[rev-vdW-DF2] supported Al2 cluster on low-cristobalite SiO2(101) covered with OSiMe3 at 2.4 groups/nm² and OH at 2.4 groups/nm², lowest form found, unreacted with the surface (remark: the same calculation in r2SCAN+rVV10 missed its lab check; may include a change of the surface itself; an atom lies within the surface; includes the cost of raising sunken adatoms to the surface): binding energy per atom against isolated adatoms (positive if bound) = 0.29 eV, energy to detach one atom as an isolated adatom = 0.57 eV
[HSE06+D3(BJ)//r2SCAN+rVV10] Sn_4 on clean GaAs(110), lowest form found, unreacted with the surface (remark: the same calculation in r2SCAN+rVV10 missed its lab check; the flat form isn't level): binding energy per atom against isolated adatoms (positive if bound) = 0.45 eV, binding energy per atom against free atoms (positive if bound) = 3.18 eV, energy to split into adsorbed clusters of 2 and 2 atoms = 0.67 eV